First-principles data

r2SCAN on HSE06 geometries predicts that the La–Nb complex (LaZr–NbZr) in monoclinic zirconium(IV) oxide in P21/c (charge -1, spin 1/2, about C1 symmetry, nucleus: Zr with 7 O at 2.06 to 2.27 Å, 3.4 Å from the atom with the most spin) (remark: not checked against measurements) has a CQ(⁹¹Zr) of -23.3 MHz.